Simulation summary

Formula & Symmetry & System & Theory & Result & experiment \\
\hline
YB3C & P4/mbm & - & r2SCAN meta-GGA & density 4.68 g/cm³; cohesive energy 6.46 eV/atom; states at Fermi level 0.156 per eV per atom & - \\
As$_2$Mg$_2$Sr & P$\bar{3}$m1 & - & r2SCAN meta-GGA & density 3.80 g/cm³; energy above competing phases -125 meV/atom; cohesive energy 3.35 eV/atom & - \\
CuRuZr$_2$ & Fm$\bar{3}$m & - & r2SCAN meta-GGA & density 8.29 g/cm³; energy above competing phases 67 meV/atom; cohesive energy 5.77 eV/atom; states at Fermi level 0.68 per eV per atom & - \\
C$_2$CuFeO$_6$ & P$\bar{1}$ & - & r2SCAN meta-GGA & density 4.20 g/cm³; energy above competing phases 7 meV/atom; cohesive energy 5.40 eV/atom; states at Fermi level 0.27 per eV per atom & - \\
KCuSb2Se4 & Cmcm & - & r²SCAN+rVV10 & density 5.33 g/cm³; energy above competing phases 31 meV/atom; cohesive energy 3.18 eV/atom & - \\
Cs2Te & Fm-3m & - & DFT (PBE) & density 3.58 g/cm³; energy above competing phases -162 meV/atom; cohesive energy 2.32 eV/atom & Cs2Te (Pnma): density 4.3 g/cm³ (pycnometric) \\
Ca$_3$MnNiO$_6$ & R$\bar{3}$c & - & r2SCAN meta-GGA & density 4.37 g/cm³; energy above competing phases 1 meV/atom; cohesive energy 5.42 eV/atom & - \\
Ba2SbTe & P21/m & no spin & r2SCAN meta-GGA & density 5.15 g/cm³; cohesive energy 3.86 eV/atom & - \\
tetragonal CoH$_5$Mg$_2$ & - & - & r2SCAN meta-GGA & density 2.93 g/cm³; energy above competing phases -59 meV/atom; cohesive energy 2.78 eV/atom & density 2.882 g/cm³ \\
TaTe$_3$ & P6$_3$/mcm & - & r²SCAN+rVV10 & density 7.84 g/cm³; energy above competing phases 97 meV/atom; cohesive energy 4.21 eV/atom; states at Fermi level 0.33 per eV per atom & - \\
CsNa$_3$O$_4$Si & C2/c & - & r2SCAN meta-GGA & density 3.74 g/cm³; energy above competing phases 19 meV/atom; cohesive energy 4.44 eV/atom & - \\
CoFeNiO$_4$ & P4$_1$22 & - & r²SCAN+U & density 5.50 g/cm³; energy above competing phases 41 meV/atom & - \\
EuCo2Ga3 & Cmcm & - & DFT (PBE) & density 7.93 g/cm³; energy above competing phases -30 meV/atom; cohesive energy 3.71 eV/atom; states at Fermi level 0.81 per eV per atom & - \\
AuP & Imma & - & r2SCAN meta-GGA & density 8.29 g/cm³; energy above competing phases -19 meV/atom; cohesive energy 3.56 eV/atom & - \\
α′-NaO$_5$V$_2$ & - & - & r²SCAN+U & density 3.50 g/cm³; energy above competing phases -4 meV/atom & NaO5V2 (α', Pmn21): density 3.47 g/cm³ (X-ray density from lattice constants) \\
Ca$_2$H$_4$Li & I4/mmm & - & r2SCAN meta-GGA & density 1.85 g/cm³; energy above competing phases 105 meV/atom; states at Fermi level 0.21 per eV per atom & - \\